First-principles data

a-InGaZnO4 (low density, 5.53 g/cc), O atom (bonded to 1 In and 2 Ga at 1.85 to 2.16 Å), undefected host, quenched structure no. 2
functional: HSE06 on r2SCAN geometries
remark: such values missed their lab check; a learned potential made the glass
¹⁷O quadrupole coupling C_Q (eQV_zz/h): 4.42 MHz